| formula | space group | theory | remark | result |
|---|---|---|---|---|
| triclinic Ca$_2$O$_3$S$_3$ScW | P1 | DFT-PBEsol | doubtful: a missing or small moment may come from starting with too little spin, or none | density of states within about 0.2 eV of the Fermi energy 0.303 states/eV per atom |
| rhombohedral AlFe$_2$Mn$_2$ | R$\bar{3}$m | DFT-PBEsol | without LO-TO splitting | highest Γ-point phonon frequency 394 cm-1 |
| rhombohedral AuPSr$_2$ | R$\bar{3}$m | DFT-PBEsol | - | lowest ω$_{opt}$(Γ) (< 0 if imaginary) 67.00 cm-1; mean κ$_{lat}$ (T = 300 K) 1.169 W m-1 K-1; lattice contribution to the thermal conductivity normal to the c axis at 300 K 1.238 W m-1 K-1; c-axis lattice thermal conductivity at 300 K 1.030 W m-1 K-1; average lattice thermal conductivity of the isotopically pure crystal at 300 K 1.169 W m-1 K-1 |
| trigonal N$_3$ScZr$_2$ | P$\bar{3}$m1 | DFT-PBEsol | - | compression modulus 249 GPa |